compound; case; theory; remark; activation barrier from the separately adsorbed reactants [eV]
reaction MoCp(CO)2(NO)* + H* → Mo(CO)2(NO)* + CpH* on Mo(110) precovered with 4.6 H per nm²; periodic surface cell of 1.75 square nanometres; r²SCAN+rVV10//rev-vdW-DF2; "the same calculation in rev-vdW-DF2 missed its lab check on clean surfaces' barriers; the barrier may be too high, as the path starts above the reactants' lowest state; the path may rise further; only an estimate, as no saddle converged; further bonds break past the saddle"; 3.74
CCHCH(O)CHCHC + O → CCHCHC(O)CHC + OH reaction with all species adsorbed on Ru(10-15); -; rev-vdW-DF2; "this method missed its lab check; a much lower path may exist"; 2.20
ligand-elimination step RhH* + H* → Rh* + H2* on Rh(111); -; rev-vdW-DF2; this method missed its lab check; 0.67
reaction of adsorbed Si2H6 with adsorbed F to give adsorbed SiH3SiH2 and HF on silicon-terminated PtSi(011) (lattice constants b < a < c); -; RPBE//rev-vdW-DF2; only an estimate, as no saddle converged; 1.29
surface reaction Ti(CH3)Cl3* + AlH3* → Ti(CH3)Cl2* + AlH3Cl* on the Al-terminated γ-TiAl(110) surface; -; optB88-vdW//rev-vdW-DF2; the same calculation in rev-vdW-DF2 missed its lab check; 1.06
ligand-elimination step CuCl* + Si* → Cu* + SiCl* on Cu(111); -; RPBE//rev-vdW-DF2; "the saddle is only one stage's, and another may be higher; a lower minimum lies just before the saddle; DFT didn't follow the whole path; the top lies below the separated reactants or products"; -0.33
reaction hfac* + O* → CF3C(O)CC(CF3)O* + OH* on Ir(111); hfac: hexafluoroacetylacetonate; optB88-vdW//rev-vdW-DF2; the same calculation in rev-vdW-DF2 missed its lab check; 1.16
the reaction Nb(N(CH3)2)* + H* → Nb* + HN(CH3)2* on Si-terminated NbSi2(10-12); -; RPBE//rev-vdW-DF2; -; 1.96
conversion of Al(N(CH3)2)3* and ScCl3* into Al(N(CH3)2)3Cl* and ScCl2* on aluminum/scandium-terminated Al3Sc(111); -; RPBE//rev-vdW-DF2; -; 1.37
reaction Ta(N(CH3)2)* + H* → Ta* + HN(CH3)2* on Si-terminated TaSi2(10-12); -; rev-vdW-DF2; "this method missed its lab check; the saddle is only one stage's, and another may be higher; DFT didn't follow the whole path"; 1.88
the reaction Ti(N(CH3)2)4* + H* → Ti(N(CH3)2)3* + HN(CH3)2* on Si-terminated TiSi(210) (axes b < c < a); -; optB88-vdW//rev-vdW-DF2; the same calculation in rev-vdW-DF2 missed its lab check; 0.73
the reaction MoO2(NH)Br* + H* → MoO2(NH)* + HBr* on Mo/N-terminated β-Mo2N(001); -; RPBE//rev-vdW-DF2; "the program warned about an electronic state; only an estimate, as no saddle converged"; 2.73
CH3CH2OH + Cl → CH3CH2O + HCl reaction with all species adsorbed on Ni(111); -; RPBE//rev-vdW-DF2; -; 1.23
adsorbed SiH4 + adsorbed F → adsorbed SiH3 + adsorbed HF on Si-terminated tetragonal WSi2(112); -; optB88-vdW//rev-vdW-DF2; the same calculation in rev-vdW-DF2 missed its lab check; 2.08
the reaction MoF* + H* → Mo* + HF* on Si-terminated Mo3Si(110); -; r²SCAN+rVV10//rev-vdW-DF2; "the same calculation in rev-vdW-DF2 missed its lab check; the saddle is only one stage's, and another may be higher; DFT didn't follow the whole path; the top lies below the separated reactants or products"; 1.57
the reaction WCl6* + Si* → WCl5* + SiCl* on W(110); -; optB88-vdW//rev-vdW-DF2; "the same calculation in rev-vdW-DF2 missed its lab check; the path may rise further; only an estimate, as no saddle converged"; 0.21